DFT results

Within WC, a (0001) film of NiCu2Al2 (about 10 Å thick (on the ordered crystal's own axes), with Mn for the outermost Al) is found to have a total magnetic moment per atom of 1.47 Bohr magnetons per atom.

Within LDA, Fe5GeSi2 in I4/mmm, no. 139 is found to have a total magnetic moment per atom of 0.45 Bohr magnetons per atom.

Within HISS, the (110) face of Al5Fe4Ir in P4/mmm, no. 123 (8.2 Å film) is found to have a total magnetic moment per atom of 1.02 Bohr magnetons per atom.

FeNiVZn3 in I4/mmm, no. 139 was studied in PBEsol (remark: doubtful), where its total magnetic moment per atom equals 0.44 Bohr magnetons per atom.

Fe13Si2 in C2/m was studied in PBEsol, where its total magnetic moment per atom equals 1.67 Bohr magnetons per atom.

The (11-20) surface of MnCuGa in P-6m2 (8.1 Å film) was studied in AM05, where its total magnetic moment per atom equals 1.05 Bohr magnetons per atom.

Within r²SCAN, the (001) face of Co2Ir in C2/m, no. 12 (5.8 Å film) is found to have a total magnetic moment per atom of 1.48 Bohr magnetons per atom.

A freestanding sheet of CoMnSe2 in P-4m2, no. 115 (3 layers) was studied in r2SCAN+rVV10, where its total magnetic moment per atom equals 1.46 Bohr magnetons per atom.

The (10-10) face of Co2Rh7 in P-31m, no. 162 (7.9 Å film) was studied in optB86b-vdW (remark: not the ground state), where its total magnetic moment per atom equals 0.55 Bohr magnetons per atom.

Mn2Co3CuNi2 in Fmmm was studied in PBEsol, where its total magnetic moment per atom equals 1.01 Bohr magnetons per atom.

A freestanding sheet of S4SnV in C2/m, no. 12 (1 layer) was studied in LDA, where its total magnetic moment per atom equals 0.11 Bohr magnetons per atom.

InRhU in P-62m, no. 189 was studied in HISS, where its total magnetic moment per atom equals 0.79 Bohr magnetons per atom.

AlCrMnTi in F-43m, no. 216 was studied in optB86b-vdW+SOC, where its total magnetic moment per atom equals 0.96 Bohr magnetons per atom.

The (11-20) face of CoGeNb in P63mc, no. 186 (6.0 Å film) was studied in PBEsol, where its total magnetic moment per atom equals 0.16 Bohr magnetons per atom.

The (11-20) face of FeNi2Pt2 in R3m, no. 160 (8.0 Å film) was studied in r²SCAN, where its total magnetic moment per atom equals 1.11 Bohr magnetons per atom.

Within PBEsol, Pu2SeS in P4/mmm is found to have a total magnetic moment per atom of 2.82 Bohr magnetons per atom.